Calculated properties

r²SCAN+rVV10 run on K3Ni2P2 (C2/m), element: Na finished: mean binding energy of sodium in the interstices = -0.16 eV/atom, average Na intercalation voltage = -0.16 V, volumetric swelling on sodium uptake = 79.4 %, incorporated Na content x (atoms/f.u.) = 2, energy above competing phases after full Na insertion = 79 meV per atom